Simulation summary

Ta2Mn3Co (R-3m) by r2SCAN meta-GGA -> electric field gradient Vzz at Ta -4.01 ×10²¹ V/m², quadrupole asymmetry parameter for tantalum 0.00, magnitude of e²qQ/h at the Ta site 307 MHz, position of the highest-frequency peak in the tantalum NQR spectrum 65.9 MHz, electric field gradient Vzz at Mn -3.15 ×10²¹ V/m², quadrupole asymmetry parameter for manganese 0.12
SrMg5Cu2 (Immm) by r2SCAN meta-GGA -> optical dielectric constant (real part, 633 nm) -16, imaginary part of the dielectric function at 633 nm 12
CsNiRhBr6 (P312) by r2SCAN+U+rVV10 -> net magnetization 0.22 μB per atom
GdRuC2 (Cmcm) by r2SCAN meta-GGA -> interband contribution to ε2 at 0.5 eV 15, interband contribution to ε2 at 0.75 eV 17, interband contribution to ε2 at 1 eV 19, interband contribution to ε2 at 1.25 eV 23, interband contribution to ε2 at 1.5 eV 24, interband contribution to ε2 at 2 eV 17
MgGa12 (Im-3) by r2SCAN meta-GGA -> optical dielectric constant (real part, 633 nm) -52, imaginary part of the dielectric function at 633 nm 19
BaSrSn3 (Cmcm) by r2SCAN meta-GGA -> interband contribution to ε2 at 0.5 eV 16, interband contribution to ε2 at 0.75 eV 20, interband contribution to ε2 at 1 eV 20, interband contribution to ε2 at 1.25 eV 17, interband contribution to ε2 at 1.5 eV 22, interband contribution to ε2 at 2 eV 11
Fr6Br3Cl2 (C2/m) by r2SCAN+rVV10 -> ⟨q_Bader⟩(Fr) 0.77 e, ⟨q_Bader⟩(Br) -0.85 e, ⟨q_Bader⟩(Cl) -0.88 e
Sc3Pd2Al9 (Immm) by r2SCAN meta-GGA -> n(Sc 3d) per atom summed over filled states 1.9, EF-referenced center of mass of the occupied Sc 3d partial DOS -1.96 eV, n(Pd 4d) per atom summed over filled states 9.3, EF-referenced center of mass of the occupied Pd 4d partial DOS -4.36 eV, n(Al 3p) per atom summed over filled states 2.3, EF-referenced center of mass of the occupied Al 3p partial DOS -3.63 eV
BaPd2Cu3 (P6/mmm) by r2SCAN meta-GGA -> volume per atom 17.6 A^3/atom
CaH2At2 (C2/m) by r2SCAN+rVV10 shifted to the HSE06 gap -> long-wavelength refractive index 1.92, electronic part of the relative permittivity (εel) 3.70, refractive index n (λ = 589 nm) 1.99, static electronic birefringence 0.062, Δn at 589 nm 0.074, Abbe number Vd 19
SnF3 (C2/c) by r2SCAN meta-GGA -> bulk-to-shear modulus ratio 0.95, longitudinal sound velocity vL 2.70 km/s, transverse speed of sound 1.79 km/s, mean sound speed 1.95 km/s, θD 232 K, minimal lattice thermal conductivity (k_min) 0.56 W/m·K
AcRh2Sn (R-3m) by r2SCAN meta-GGA -> interband contribution to ε2 at 3 eV 13, interband contribution to ε2 at 5 eV 6.0
YFe4As12 (Im-3) by r2SCAN meta-GGA -> average atomic basin volume of yttrium from Bader analysis 15.0 Å³, average atomic basin volume of iron from Bader analysis 11.1 Å³, average atomic basin volume of arsenic from Bader analysis 18.7 Å³
ScSbO3 (C2/c) by r2SCAN meta-GGA -> bulk-to-shear modulus ratio 1.41, longitudinal sound velocity vL 5.30 km/s, transverse speed of sound 3.20 km/s, mean sound speed 3.54 km/s, θD 438 K, minimal lattice thermal conductivity (k_min) 1.1 W/m·K
GdYCu2O4 (P-3m1) by r2SCAN meta-GGA -> modulus of rigidity (G) 34.1 GPa, elastic modulus (E) 93.7 GPa, Poisson's ratio 0.38, density ρ 5.80 g cm⁻³, bulk modulus B 122 GPa, universal anisotropy index (5G_V/GR + KV/KR − 6) 3.7
VCo2Zn (Fm-3m) by r2SCAN meta-GGA -> unscreened Drude plasma frequency ħω_p 3.44 eV, lowest plasmon energy 15.94 eV, fraction of incident sunlight absorbed by an opaque specimen 41 %, luminous transmittance of a 10 nm thick film 10 %, average imaginary part of the interband relative permittivity (800–2500 nm) 26
Cs3Rb2KAs2 (P3m1) by r2SCAN+rVV10 -> density of states effective mass for electrons 0.19 mₑ, NC (300 K) 2e+18 cm⁻³, E_CB2 − E_CB1 1.77 eV, effective mass of holes 2.4 mₑ, density of states effective mass of holes 4.4 mₑ, effective density of states in the valence band at 300 K 2.3e+20 cm⁻³
TiNb2Te6 (C2/m) by r2SCAN+rVV10 -> electronic density of states at the Fermi level N(EF) 0.50 per eV per atom
Sc3InO (Cm) by r2SCAN meta-GGA -> formation enthalpy -1.52 eV per atom
VRh2Cu (P4/mmm) by r2SCAN meta-GGA -> CIE L* 87, CIELAB red-green coordinate a* -1, b* (CIELAB color) 1, CIE 1976 a,b chroma 2
Tl3DyBi2Se6 (C2/m) by r2SCAN+rVV10 -> volume per atom 29.2 A^3/atom
Ag4SnSb (P4mm) by r2SCAN meta-GGA -> modulus of rigidity (G) 16.2 GPa, elastic modulus (E) 45.5 GPa, Poisson's ratio 0.40, density ρ 8.96 g cm⁻³, bulk modulus B 76.9 GPa, universal anisotropy index (5G_V/GR + KV/KR − 6) 1.7
PbH2F6 (C2/c) by r2SCAN+rVV10 -> electric field gradient Vzz at Pb -20.5 ×10²¹ V/m², quadrupole asymmetry parameter for lead 0.26, electric field gradient Vzz at H 2.85 ×10²¹ V/m², quadrupole asymmetry parameter for hydrogen 0.04, magnitude of e²qQ/h at the H site 0.197 MHz, position of the highest-frequency peak in the hydrogen NQR spectrum 0.150 MHz
Zr6Pd7Al16 (Fm-3m) by r2SCAN meta-GGA -> electronic density of states at the Fermi level N(EF) 0.26 per eV per atom
C4H8N2O6U (C2/c) by HSE06 hybrid DFT -> calculated smallest valence-to-conduction band separation at the same k-point 3.17 eV, calculated electronic band gap Eg with SOC included 2.99 eV, calculated smallest direct gap including spin–orbit coupling (SOC) 2.99 eV
CsV3[BP2O8(OH)2]2·2H2O (C2/m) by r2SCAN+U -> volume magnetization μ0M 0.17 T
ScZr3F15 (R-3c) by r2SCAN meta-GGA -> shortest Sc–F bond length 2.03 Å, shortest Zr–F bond length 2.08 Å
EuNi12B6 (R-3m) by r2SCAN meta-GGA -> modulus of rigidity (G) 106 GPa, elastic modulus (E) 268 GPa, Poisson's ratio 0.27, density ρ 8.03 g cm⁻³, bulk modulus B 194 GPa, universal anisotropy index (5G_V/GR + KV/KR − 6) 0.09 [lab value: density 7.84 g/cm³ (SrNi12B6 type, calculated from unit cell, X-ray diffraction)]
Y3PTe2 (P-3m1) by r2SCAN+rVV10 -> formation enthalpy -1.72 eV per atom
Sc3Au2In (P4/mmm) by r2SCAN meta-GGA -> average atomic basin volume of scandium from Bader analysis 11.7 Å³, average atomic basin volume of gold from Bader analysis 28.5 Å³, average atomic basin volume of indium from Bader analysis 30.3 Å³
RhPd2Pt5 (Fmmm) by r2SCAN meta-GGA (remark: metallic, and in good metals electrons carry most of the heat) -> bulk-to-shear modulus ratio 2.90, longitudinal sound velocity vL 4.44 km/s, transverse speed of sound 2.16 km/s, mean sound speed 2.42 km/s, θD 292 K, minimal lattice thermal conductivity (k_min) 0.80 W/m·K
TaVMoO6 (P-31c) by r2SCAN+U -> volume per atom 11.1 A^3/atom